DFT results

HSE run on SrU2S5 in P2_1/c finished: computed band-gap energy = 1.67 eV